DFT results

When the (100) surface of Ti2Pt (I4/mmm) (6.3 Å film) is calculated with hybrid DFT (HSE06) (remark: doubtful: it includes the strain energy of another functional's geometry), the γ_surf is 2.2 J/m².
We ran DD-RSH-CAM on Sn_Ge in ordered ZnGe0.5Si0.5N2 (I-4, #82) (substituted fraction x = 1/4) and found that its calculated largest gap near EF is 4.193 eV and its calculated E_gap (HOMO-LUMO) is 4.193 eV.
We ran DFT-PBEsol on the (11-20) face of HfPd2P2 (P-3m1, #164) (7.8 Å thin film) and found that its γ_surf is 1.3 J/m².
When the (110) face of HfCu2 (I4/mmm, #139) (4.6 Å thin film) is calculated with v2-sregTM (remark: doubtful), the vacuum work function is 4.4 eV.
We ran HSEsol on the (100) face of BeZnSe2 (Pmn2_1, #31) (9.5 Å thin film) and found that its calculated minimum direct energy gap is 3.247 eV.
When La2CuSi (R3m, #160) is calculated with DFT-PBEsol, the mean atomic volume is 22 Å³/atom.
We ran GAM on the (010) face of CoPt3Ni2 (Cmmm, #65) (17.0 Å thin film) and found that its magnetic moment is 0.8 Bohr magnetons per atom.
When Li_Au in AuInSn (P6_3mc, #186) (substituted fraction x = 1/8) is calculated with MS-B86bl (remark: doubtful: it includes the strain energy of another functional's geometry), the substitution energy is 0.0 eV.
When PdZnF4 (I-4, #82) is calculated with hybrid DFT (HSE06), the calculated largest gap near EF is 3.658 eV and the calculated E_gap (HOMO-LUMO) is 3.658 eV.
When the (10-10) face of RbNiBr3 (P6_3/mmc, #194) (18.8 Å thin film) is calculated with optPBE-vdW (remark: not the ground state), the ionisation energy is 5.1 eV.
We ran hybrid DFT (HSE06) on the (110) face of Zn2OSe (I-42d, #122) (3.6 Å thin film) and found that its electron affinity χ is 3.2 eV.
We ran optB86b-vdW on the (110) face of AuAgSb (F-43m, #216) (9.1 Å thin film) (remark: doubtful: it includes the strain energy of another functional's geometry) and found that its γ_surf is 0.7 J/m².
When the (11-20) surface of Ti2InN (R-3m) (4.6 Å film) is calculated with DFT-PBEsol, the vacuum work function is 3.8 eV.
We ran r²SCAN+D3(BJ)-ATM on a neutral Sc vacancy (site 1 of 2) in La3ScO6 (R-3) (40-atom cell, from the pure elements) and found that its formation enthalpy is 14.6 eV.
When Se_Sb (site 3 of 3) in ordered Ga0.8Al0.2Sb (F222, #22) (substituted fraction x = 1/15) is calculated with TM, the mean density of states in a window of roughly ±0.4 eV centred on EF is 0.393 states/eV per atom.
When neutral Au_Co in Hf5Co2Au (I4/mcm, #140) (32-site supercell, all Δμ = 0 relative to the elemental phases) is calculated with DFT (r2SCAN), the formation enthalpy is -0.2 eV.
We ran DFT-PBEsol on Pd_Zn in wurtzite ZnSe (P6_3mc, #186) (substituted fraction x = 1/18) (remark: doubtful: the moment doesn't fit the electron count, so bands are partly filled on this k-mesh) and found that its calculated largest gap near EF is 0.667 eV and its calculated E_gap (HOMO-LUMO) is 0.000 eV. In the lab, undoped ZnSe (wurtzite, P63mc) shows a band gap of 2.83 eV (300 K).
We ran DFT (r2SCAN) on neutral Ca_Se (next to 6 La) in CaLa3Se4 (Pm-3m, #221) (simulation box of 32 atoms) and found that its average outward movement of the atoms coordinating the defect site is 0.115 Å and its maximum change in position of a host atom is 0.115 Å.
When InGa2Sb3 (Cmc2_1, #36) is calculated with hybrid DFT (HSE06), the formation energy per atom is -0.2 eV atom⁻¹.
We ran rMS-RPBEl on Ga4Se3Te3 (Cm) (remark: doubtful: it includes the strain energy of another functional's geometry) and found that its formation energy per atom is -0.4 eV atom⁻¹.
When TiV3N (P4/mmm, #123) is calculated with PBEsol+DMFT, the largest local d moment surviving at long times in the paramagnet is 0.466 μ_B, the largest instantaneous d-shell magnetic moment is 2.052 μ_B and the quasiparticle mass renormalization is 1.396.
We ran DFT-PBEsol on a (0001) film of Co (about 10 Å thick) and found that its mean density of states in a window of roughly ±0.2 eV centred on EF is 0.952 states/eV per atom, its near-EF spin polarization is -66.89 % and its highest spin magnetic moment among all atomic sites is 1.663 μ_B.
We ran r²SCAN+SOC on USi3 (Pm-3m, #221) and found that its mean density of states in a window of roughly ±0.4 eV centred on EF is 0.802 states/eV per atom.
When neutral Al_Ta in Ta2Zn3Al3 (Pmmm, #47) (simulation box of 32 atoms) is calculated with r²SCAN+rVV10, the mean density of states in a window of roughly ±0.4 eV centred on EF is 0.296 states/eV per atom.